compound  space group  system  theory  remark  surface energy per unit area [J m⁻²]
(11-24)-oriented LiSrAlF6 surface  #163  -  r2SCAN  -  0.7
(011)-oriented Ca7Mn8Si17O48 surface  #1  -  r2SCAN+U  perhaps lowered by a distortion  0.8
(001)-oriented ordered Sr0.75Ca0.25O2 surface  #140  -  r2SCAN  -  0.4
(001)-oriented PbFCl-type SrIF surface  -  -  r2SCAN+rVV10  -  0.1
(20-1)-oriented ZnGaF5 surface  #15  -  r2SCAN  -  0.5
(21-30)-oriented wurtzite MgTe surface  #186  -  r2SCAN  -  0.4
(01-11)-oriented BiSe2 surface  #164  -  r2SCAN+rVV10  -  0.3
wolframite-type MgMoO4  P2/c  (110) surface  r2SCAN+rVV10  -  0.9
Ti3O  Pmma  (211) surface  r2SCAN  -  2.2
BeGaB3O7  C2221  (110) surface  r2SCAN  -  1.2
(311)-oriented Ni2AlO4 surface  #227  -  r2SCAN  -  1.6
(10-10)-oriented Mg2Sn5Te8 surface  #164  -  PBEsol  -  0.2
Ti2CoAl2Si  Cmcm  (010) surface  r2SCAN  -  1.8
(211)-oriented K4Cu2Te2S surface  #60  -  r2SCAN  perhaps lowered by a distortion  0.2
(131)-oriented TiWB3 surface  #63  -  r2SCAN  -  2.7
(10-10)-oriented ZnZr4N3 surface  #194  -  r2SCAN  -  1.6
(110)-oriented PbLaS surface  #129  -  r2SCAN+rVV10  -  0.7
Ba2Sr3Rh9P7  P-6  (10-10) surface  r2SCAN  -  0.7
SrZnTe2  Pnma  (001) surface  r2SCAN+rVV10  -  0.4
(10-1)-oriented Ag5Hg2In5(SO4)12 surface  #10  -  r2SCAN  -  0.4
(310)-oriented Na2AgSb surface  #63  -  r2SCAN+rVV10  -  0.6
(111)-oriented TaO surface  #221  -  PBEsol  -  2.4
(010)-oriented HgCd2SeS2 surface  #36  -  r2SCAN+rVV10  -  0.4
MgCdS2  I-42d  (101) surface  r2SCAN  -  0.5
(11-20)-oriented Zr2Fe3Ni surface  #166  -  r2SCAN  -  2.4
(110)-oriented ZnBe3Se4 surface  #121  -  r2SCAN+rVV10  -  0.7
(3-32)-oriented Mg11Zn4TiS16 surface  #1  -  r2SCAN  -  0.6
(100)-oriented FeW4(N2)2(N3)22Br surface  #1  -  r2SCAN+rVV10  perhaps lowered by a distortion  0.3
(112)-oriented NiSO4 surface  #63  -  r2SCAN+U  -  0.7
K5In(CN2)3  P1  (02-1) surface  r2SCAN+rVV10  may be polar  0.4
(10-11)-oriented LaTiSbO6 surface  #149  -  r2SCAN  -  1.0
Sc4MgCu4Zn  P4/m  (100) surface  r2SCAN  -  1.5